DFT results

At the ωB97X-D3(BJ) level, the initial complex formed between IrCl(CO)3 and NH3 in the gas phase before the oxidative-addition step that yields IrH(NH2)Cl(CO)3 (singlet) shows a scissile N–H bond distance of 1.02 Å, a Mayer bond order of the N–H bond broken in the reaction of 0.96, an iridium–nitrogen distance for the bond that the reaction forms of 2.37 Å, a Mayer bond order for the iridium–nitrogen bond established in the course of the reaction of 0.20, an iridium–hydrogen distance for the bond that the reaction forms of 2.73 Å and a Mayer bond order for the iridium–hydrogen bond established in the course of the reaction of 0.00.
According to ωB97X-D3(BJ), the formation of RuH(C6H6)(NH2) from Ru(C6H6) and NH3 by gas-phase oxidative addition has a length of the nitrogen–hydrogen bond that reacts in the second reactant of 1.01 Å, a MBO(N–H) for the reacting bond in the second reactant of 1.00 and a q_Hirshfeld(N) in reactant 2 of -0.33 e.
According to PBE0-D3(BJ), gaseous NHF2 has a d(N-H), centre to ligand of 1.026 Å, a d(N-F), centre to ligand of 1.381 Å, a q(N) of the central atom, IAO of 0.11 e and a q_Bader(N), central atom of 0.28 e.
At the ωB97X-D3(BJ) level, the reactant complex of the gas-phase oxidative addition Ru(chd)(CO)2 + NH3 → RuH(NH2)(chd)(CO)2 (singlet; chd: 1,3-cyclohexadiene) shows a scissile N–H bond distance of 1.01 Å, a Mayer bond order of the N–H bond broken in the reaction of 0.97, a ruthenium–nitrogen distance for the bond that the reaction forms of 2.24 Å, a Mayer bond order for the ruthenium–nitrogen bond established in the course of the reaction of 0.34, a ruthenium–hydrogen distance for the bond that the reaction forms of 2.74 Å and a Mayer bond order for the ruthenium–hydrogen bond established in the course of the reaction of 0.00.
According to ωB97X-D3(BJ), the transition state of the gas-phase oxidative addition CuCp + NH3 → CuH(NH2)Cp (triplet path) has a breaking N–H bond length of 1.43 Å, a Mayer bond index of the breaking N···H bond of 0.27, a Cu-N distance (forming bond) of 1.95 Å, a BO_Mayer(Cu–N) of the forming bond of 0.49, a Cu-H distance (forming bond) of 1.81 Å and a BO_Mayer(Cu–H) of the forming bond of 0.69.
At the ωB97X-D3(BJ) level, the initial complex formed between Mo(C6H6)(CO)2 and NH3 in the gas phase before the oxidative-addition step that yields MoH(C6H6)(NH2)(CO)2 (singlet) shows a scissile N–H bond distance of 1.01 Å, a Mayer bond order of the N–H bond broken in the reaction of 0.97, a molybdenum–nitrogen distance for the bond that the reaction forms of 2.29 Å, a Mayer bond order for the molybdenum–nitrogen bond established in the course of the reaction of 0.37, a molybdenum–hydrogen distance for the bond that the reaction forms of 2.81 Å and a Mayer bond order for the molybdenum–hydrogen bond established in the course of the reaction of 0.00.
According to ωB97X-D3(BJ), gaseous NH2I⁺ (doublet, cation of: iodoamine) has a N(center)–H(ligand) distance of 1.015 Å, a N–I separation of 1.909 Å, a H–N–H angle of 118 degrees and a θ(H–N–I) of 121 degrees.